Within r2SCAN+rVV10 on r2SCAN geometries, a-SiO2 of ordinary density, built by bond switching, containing one interstitial Mo atom (charge 0, mean over cells) (remark: not checked against measurements; the glass is a bond-switching model) is found to have a ΔE‡ for 10 Å migration from the lowest-energy site of 2.12 eV.
Within r2SCAN+rVV10 on r2SCAN geometries, Ni_i in amorphous Y2O3 (charge +1, mean over cells) (remark: not checked against measurements; a learned potential made the glass; a lower path may be missing) is found to have a ΔE‡ for 10 Å migration from the lowest-energy site of 2.54 eV.
Within DFT-r2SCAN, Ni_i in amorphous Nb2O5 (charge +2, mean over cells) (remark: not checked against measurements; a learned potential made the glass) is found to have a ΔE‡ for 10 Å migration from the lowest-energy site of 1.24 eV.
an extra Sc atom in organosilicate glass (SiCOH) with one methyl group to each Si (charge +1, mean over cells) was studied in PBEsol on r2SCAN geometries (remark: not checked against measurements; the glass is a bond-switching model; a lower path may be missing; a saddle is unconfirmed; charge or spin leaves the guest in some cells), where its ΔE‡ for 10 Å migration from the lowest-energy site equals 4.01 eV.